Task: estimate the PBEsol on HSE06 geometries result for a Mg–H defect pair (Mg_Al–H_i) in α-alumina (charge +1, spin 1/2, about C1 symmetry, nucleus: Al with 6 O at 1.84 to 2.05 Å, 1.99 Å from the atom with the most spin) (remark: this charge is never the stable one; the sign means little, as η is near 1).
Answer: ²⁷Al quadrupolar coupling constant -4.83 MHz

Task: estimate the PBEsol on HSE06 geometries result for a N antisite on the Al site in wurtzite aluminum nitride (space group #186) (charge -3, spin 1/2, about C1 symmetry, nucleus: Al with 5 N at 1.83 to 2.17 Å, 1.97 Å from the atom with the most spin).
Answer: ²⁷Al quadrupolar coupling constant -7.37 MHz and atomic spin population (Voronoi partitioning) 0.003 electrons